DFT results

At the revPBE level, W₃Ru in Pm3̄n shows a N(E) within ~0.2 eV of EF of 1.084 states/eV per atom. According to PBE, FeB-type titanium monosilicide (+3% (001) biaxial strain) has a N(E) within ~0.2 eV of EF of 0.311 states/eV per atom. At the WC level, niobium dicarbide in P6/mmm shows a N(E) within ~0.2 eV of EF of 0.452 states/eV per atom and a mean carrier speed at the Fermi energy of 8.152 10⁵ m/s. According to optB88-vdW, CuIn in Pm-3m has a N(E) within ~0.2 eV of EF of 0.393 states/eV per atom and a mean carrier speed at the Fermi energy of 11.18 10⁵ m/s. At the r²SCAN level, MoSiC2 in P3m1 shows a N(E) within ~0.2 eV of EF of 0.414 states/eV per atom. At the LDA level, rock-salt lanthanum monotelluride in Fm3̄m shows a N(E) within ~0.2 eV of EF of 0.564 states/eV per atom, a mean carrier speed at the Fermi energy of 8.338 10⁵ m/s, a Voigt–Reuss–Hill shear modulus of 24.36 GPa, an isotropic Young's modulus in the Voigt–Reuss–Hill (VRH) scheme of 65.19 GPa, an elastic stiffness c11 of 174.9 GPa and an elastic stiffness c12 of 13.32 GPa. At the PBEsol level, In₂Au₂O₃Te₃ in C2 shows a N(E) within ~0.2 eV of EF of 0.195 states/eV per atom. According to PBE, PdNi3Si4 in Pm (+2.25% biaxial strain in the (100) plane) has a N(E) within ~0.2 eV of EF of 0.324 states/eV per atom, a strain energy of 10.69 meV atom⁻¹ and an average of the two in-plane principal stresses (tension taken as positive) of 5.574 GPa. At the LDA (VWN) level, InAuB₂C₂ in P3̄m1 shows a N(E) within ~0.2 eV of EF of 0.244 states/eV per atom. According to PBEsol, ZrWN₂ in P4/mmm (under 1.5 GPa pressure) has a N(E) within ~0.2 eV of EF of 0.500 states/eV per atom and a mean carrier speed at the Fermi energy of 6.290 10⁵ m/s. At the PBE+D3(BJ) level, copper gallium oxide in P4mm shows a N(E) within ~0.2 eV of EF of 0.349 states/eV per atom and a mean carrier speed at the Fermi energy of 5.289 10⁵ m/s. At the PBE level, ScTaBi₂Cl₂ in P2/m shows a N(E) within ~0.2 eV of EF of 0.508 states/eV per atom.